gaseous ZrCl2I, name: dichloroiodozirconium
functional: ωB97M-V without VV10//ωB97X-D3(BJ)
remark: not checked against measurements
mean static electronic polarizability ⟨α⟩: 15.8 Å^3